First-principles data

pristine W(110), reaction C3H9Si* → CH3* + C2H6Si* at a full inhibitor layer of chlorotrimethylsilane (bound by SiMe3Cl → SiC3H9* + Cl*; 2.0 per nm²), 1.48 nm² of surface per supercell by transition-state theory on optB88-vdW//r2SCAN+rVV10 (remark: r2SCAN+rVV10 missed its lab check on layers' densities and losses; the products may lie far above their lowest places; with estimated vibrations) → log10 of the reverse rate constant in s⁻¹ (250 °C) 11.2